Calculations on Mg4Pd2Cu in R-3m with DFT (r2SCAN) yield a closest Mg–Pd contact distance of 2.64 Å and a closest Mg–Cu contact distance of 2.73 Å.

Calculations on orthorhombic Nb₃UO₁₀ in Fddd with r2SCAN+U yield a closest Nb–O contact distance of 1.83 Å and a closest U–O contact distance of 1.87 Å.

With DFT (r2SCAN), we obtain for rhombohedral Al₂Zn₄Ag in R3̄m a closest Zn–Al contact distance of 2.63 Å, a distance between nearest zinc atoms of 2.70 Å and a closest Ag–Zn contact distance of 2.78 Å.

With DFT (r2SCAN), we obtain for trigonal BaTiP₂O₈ in P3̄m1 a closest P–O contact distance of 1.51 Å, a closest Ti–O contact distance of 1.93 Å and a closest Ba–O contact distance of 2.94 Å.

Calculations on Cr2ZrTe4 in C2/m with r2SCAN+rVV10 yield a closest Cr–Te contact distance of 2.73 Å and a closest Zr–Te contact distance of 2.88 Å.

Calculations on Ti5CrRu4 in P4/mmm with DFT (r2SCAN) yield a closest Ti–Ru contact distance of 2.65 Å and a closest Ti–Cr contact distance of 2.67 Å.

Calculations on orthorhombic ULi₂Cl₅ in Pmmn with r2SCAN+U yield a closest Li–Cl contact distance of 2.42 Å and a closest U–Cl contact distance of 2.84 Å.

Calculations on C16H4F8S4 in P21/c with r2SCAN+rVV10 yield a closest C–H contact distance of 1.08 Å, a closest C–F contact distance of 1.33 Å, a distance between nearest carbon atoms of 1.34 Å and a closest C–S contact distance of 1.73 Å.

Calculations on Sc2TiS4 in C2/m with DFT (r2SCAN) yield a closest Ti–S contact distance of 2.51 Å and a closest Sc–S contact distance of 2.53 Å.

Calculations on cubic PuYbRa₂O₆ in Fm3̄m with r2SCAN+U yield a closest Pu–O contact distance of 2.14 Å, a closest Yb–O contact distance of 2.22 Å and a closest Ra–O contact distance of 3.08 Å.

With r2SCAN+rVV10, we obtain for monoclinic Zr₂MnTl₂Se₆ in C2/m a closest Zr–Se contact distance of 2.69 Å, a closest Mn–Se contact distance of 2.71 Å and a closest Tl–Se contact distance of 3.22 Å.

Calculations on FeRh3Ir6 in P21/m with DFT (r2SCAN) yield a closest Fe–Ir contact distance of 2.64 Å, a distance between nearest iridium atoms of 2.67 Å and a closest Rh–Ir contact distance of 2.67 Å.

Calculations on hexagonal MnRb₆Se₄ in P6₃mc with r2SCAN+rVV10 yield a closest Mn–Se contact distance of 2.59 Å and a closest Rb–Se contact distance of 3.37 Å.

Calculations on cubic scandium monotelluride in Fm3̄m with r2SCAN+rVV10 yield a closest Sc–Te contact distance of 2.93 Å.

Calculations on monoclinic C₂₁H₁₅BrO in Cc with r2SCAN+rVV10 yield a closest C–H contact distance of 1.08 Å, a closest C–O contact distance of 1.23 Å, a distance between nearest carbon atoms of 1.35 Å and a closest C–Br contact distance of 1.90 Å.

With DFT (r2SCAN), we obtain for tetragonal Al₂AsS₄ in P4/nnc a closest Al–S contact distance of 2.26 Å and a closest As–S contact distance of 2.62 Å.